First-principles data

We ran r²SCAN on hexagonal YGaO₃ [P6₃cm] (remark: doubtful) and found that its reciprocal of the direction-averaged inverse hole effective mass is 1.689 m₀.
When InGa14Al9N15P9 [P31m] is calculated with GGA-PBEsol, the N(E) within ~0.4 eV of EF is 0.083 states/eV per atom.
When a neutral Ag antisite on the In site in AgInGa₂ [P4/mmm] (simulation box of 32 atoms) is calculated with vdW-DF3-opt1, the N(E) within ~0.4 eV of EF is 0.383 states/eV per atom.
When CuSbS [Pnma] is calculated with SevenNet-0 (machine-learned potential), the average volume per atom is 22.8 A^3/atom.
We ran GGA-PBEsol on a Ba-for-Cs substitution in Cs₂NiP₂S₆ [P2₁/c] (1/8 substitution) and found that its cell spin magnetic moment is 7 μB and its highest spin moment of any atom is 1.199 μB.
When a Ta-for-Zr substitution in ordered Zr₀.₅Ti₀.₅IrCoZn [P4̄m2] (1/4 substitution) is calculated with HSE, the N(E) within ~0.4 eV of EF is 0.312 states/eV per atom.
When PbSn₃TeSe₃ [Amm2] is calculated with GGA-PBEsol, the incompressibility is 44 GPa.
We ran HISS on a (100) slab of KGeF₃ (thickness ≈ 14 Å, indices referred to the ordered cell, Rb substituted for the outermost K) and found that its electron affinity is 0.95 eV.